Calculated properties

Task: estimate the GGA-PBEsol result for a neutral interstitial H atom in TiZr3N4 (I4/mmm, No. 139) (relative to the pure elements, supercell of 32 atoms).
Answer: energy of formation 1.5 eV

Q: What does GGA-PBEsol give for a Cd-for-Pt substitution in L11 CuPt (R-3m, No. 166) (6.25% Cd doping)?
A: The DOS within ~0.4 eV of E_F is 0.504 states/eV per atom.

Task: estimate the PET-OMAD-S (machine-learned potential) result for GaInPd2 (P63/mmc, No. 194).
Answer: elastic stiffness constant C44 51.32 GPa, ν_H 0.343, polycrystalline P-wave velocity 4.355 km s⁻¹, aggregate shear-wave velocity V_S 2.130 km s⁻¹ and Debye temperature Θ_D from the average sound velocity 278.3 K

Q: What does GGA-PBEsol give for the (10-10) surface of HfN (P63/mmc, No. 194) (10.8-Å-thick slab)?
A: The work function is 3.9 eV.
In the lab, HfN (Fm-3m) shows a work function of 3.7 eV.

Q: What does GGA-PBEsol give for Ni3PtCo (I4mm, No. 107)?
A: The bulk modulus K is 240 GPa.

Task: estimate the MACE-MPA-0 (machine-learned potential) result for Al4Ru6MoCr (Amm2, No. 38).
Answer: bulk modulus K 246 GPa

Task: estimate the rev-vdW-DF2 result for ReSnS4 (Pmma, No. 51).
Answer: DOS within ~0.4 eV of E_F 0.389 states/eV per atom

Q: What does r²SCAN give for a Hf-for-Zr substitution in ZrSnK2Se4 (P2/m, No. 10) (1 out of 4)?
A: The energy of substitution is 0.2 eV.

Task: estimate the r²SCAN result for Au2InSb (R-3m, No. 166).
Answer: V/N 23 A^3/atom

Q: What does r²SCAN give for a sheet of Mg2SrI6?
A: The E_vac − E_VBM is 6.8 eV.

Q: What does DFT-LDA give for a neutral Si-on-Nb antisite defect in NiNbSi2 (P4/nmm, No. 129) (32-site supercell) (remark: doubtful)?
A: The net spin magnetisation per cell is 0.008 μ_B.

Task: estimate the HSE result for a neutral Nb vacancy in BaTi2Nb2O6 (P4/mmm) (33-atom cell).
Answer: calculated HOMO-LUMO gap 0.000 eV

Task: estimate the r²SCAN result for SnFe2Zr (Fm-3m, No. 225).
Answer: V/N 15 A^3/atom

Q: What does rMGGAC give for a (110) film of RuB2 (t ≈ 7 Å, outermost B atoms replaced with P)?
A: The DOS within ~0.2 eV of E_F is 0.442 states/eV per atom.

Task: estimate the TM result for a sheet of ZnSnSSe (remark: doubtful).
Answer: E_vac − E_VBM 5.7 eV

Q: What does DFT-LDA give for a neutral interstitial C atom in GaIn2Mg6 (P-62m, No. 189) (27-site supercell) (remark: doubtful)?
A: The DOS within ~0.4 eV of E_F is 0.364 states/eV per atom.